We ran r2SCAN on CoTi₂ (100) (space group #140) (thickness t = 11.6 Å) and found that its work function is 2.97 eV. We ran HSE06 on Al₄TaTi (010) (space group #63) (thickness t = 18.2 Å) and found that its DOS near E_F (about ±0.2 eV) is 0.334 states/eV per atom. When WHf₂Si₂ (space group #127) is calculated with r2SCAN+rVV10+SOC (remark: doubtful: it includes the strain energy of another functional's geometry), the formation energy per atom is -0.77 eV per atom. We ran r2SCAN on Sb substituting for Si (SbSi) in a sheet of SiTe₂ (silicon ditelluride) (1 out of 8) and found that its work function is 4.93 eV. When Ba substituting for Sr (BaSr) (9-fold site) in SrGe₂ (strontium digermanide) (space group #62) (1 out of 8) is calculated with PBEsol, the ΔE_sub is 0.07 eV. When a neutral vacancy on the C sublattice (VC) (site 1 of 4) in TiTa₂C₃ (space group #47) (48-atom cell, μ_i = μ_i(pure element)) is calculated with PET-MAD-S 1.6 (machine-learned potential), the E_f is 1.04 eV. We ran rev-vdW-DF2 on the (10-10) surface of Y3PtIn3Sn2 (space group P-62m) (13.0 Å film) and found that its work function is 3.70 eV. When Sn substituting for Sc (SnSc) in CuScRa₂O₄ (space group #123) (1 out of 4) is calculated with LDA, the calculated maximum gap around the Fermi energy is 1.969 eV and the calculated electronic gap between occupied and empty levels is 0.000 eV.